crystal	space group	case	functional	remark	energy of substitution [eV]
Hf2ZrIr9	P4/mmm	Na substituting for Hf, 1 in 4	r2SCAN+D3(BJ)+SOC	-	5.45
cubic calcium pyroantimonate	#227	bismuth substituting for antimony, substitution level 1/8	PET-OMat-S (machine-learned potential)	-	2.46
tetragonal Hf4RhZn	#123	titanium substituting for hafnium (13-fold site), substitution level 1/16	PBEsol	-	0.20
tetragonal ZrNi2Ge3	#139	arsenic substituting for germanium (5-fold site), substitution level 1/12	r2SCAN	-	-0.42
BaTiO3	C2221	As substituting for O (site 5 of 5), 1 in 18	r2SCAN	-	7.48
tetragonal Cu2BiInSe4	#121	antimony substituting for bismuth, substitution level 1/4	r2SCAN+D3(BJ)	-	0.56
orthorhombic Ca2Rh4InSb3	#21	lead substituting for antimony (4-fold site), substitution level 1/9	PBEsol	-	0.98
tetragonal BeAg2SnTe4	#121	copper substituting for silver, substitution level 1/8	r2SCAN+SOC	doubtful: it includes the strain energy of another functional's geometry	-0.03
Ba2ZnBi2	Cmc21	Sn substituting for Bi (8-fold site), 1 in 12	r2SCAN	-	1.11
Pt2S3Se	-	Cl substituting for S (site 3 of 3) in a sheet, 1 in 18	PET-OMat-S (machine-learned potential)	-	0.15
cubic RuPdGaAl	#216	silicon substituting for gallium, substitution level 1/8	PET-MAD-S 1.6 (machine-learned potential)	-	0.02
CuTa2O6	Imm2	Nb substituting for Ta, 1 in 8	r2SCAN+rVV10	doubtful: it includes the strain energy of another functional's geometry	0.74
SrZn2P2	I4/mmm	Ag substituting for Zn, 1 in 10	LDA	doubtful: it includes the strain energy of another functional's geometry	0.65
cubic Ba2RuInO6	#225	tin substituting for indium, substitution level 1/4	TM	not the ground state; doubtful: it includes the strain energy of another functional's geometry	-0.22
tetragonal Hf2Ge	#140	nickel substituting for germanium, substitution level 1/8	PET-OMat-S (machine-learned potential)	-	1.23
tetragonal TiRu2NiAl2	#99	molybdenum substituting for titanium, substitution level 1/4	HSE06	-	2.28
stibnite (antimony sulfide)	-	bromine substituting for sulfur (3-fold site), substitution level 1/24	rev-vdW-DF2	doubtful: it includes the strain energy of another functional's geometry	-0.03
antiperovskite Ni3ZnC	-	aluminum substituting for zinc, substitution level 1/8	HSE06	-	-1.12
bixbyite yttria	-	gold substituting for yttrium (site 1 of 2), substitution level 1/16	r2SCAN	-	10.96
orthorhombic MgCu2SiSe4	#31	bismuth substituting for silicon, substitution level 1/4	r2SCAN	-	1.63
tetragonal Cu4Zn3	#139	magnesium substituting for zinc (next to 6 Cu and 8 Zn), substitution level 1/15	PBEsol	-	0.03
cinnabar (mercuric sulfide)	#154	lead substituting for mercury, substitution level 1/12	SevenNet-l3i5 (machine-learned potential)	doubtful: it includes the strain energy of another functional's geometry	-0.42
monoclinic Co2Zr3Si4	#12	molybdenum substituting for zirconium (13-fold site), substitution level 1/9	vdW-DF2	-	1.51
magnesium aluminum oxide spinel	-	titanium substituting for magnesium, substitution level 1/8	r2SCAN	-	2.51
monoclinic ordered Cd0.4Zn0.6S	#5	indium substituting for zinc (site 2 of 2), substitution level 1/9	vdW-DF-cx	doubtful: it includes the strain energy of another functional's geometry	1.62
trigonal ordered Ga1.5Al0.5NP	#156	selenium substituting for nitrogen (next to 1 Al and 3 Ga), substitution level 1/8	r2SCAN	-	0.56
perovskite YTiO3	-	chlorine substituting for oxygen (5-fold site), substitution level 1/24	PBEsol	-	4.77
monoclinic Sc3InAl2N6	#6	titanium substituting for scandium (site 2 of 3), substitution level 1/6	r2SCAN	-	1.23
L12 Ni3Ge	-	indium substituting for germanium, substitution level 1/8	BEEF-vdW	-	1.06
monoclinic Ag2CdSnSSe3	#8	iodine substituting for selenium (site 2 of 2), substitution level 1/12	PBEsol	-	0.31
rhombohedral Na3Pt10Si5	#155	gold substituting for platinum (site 1 of 3), substitution level 1/20	PBEsol	-	0.29
cubic MoCoGa	#216	vanadium substituting for molybdenum, substitution level 1/8	r2SCAN+rVV10	doubtful	-0.19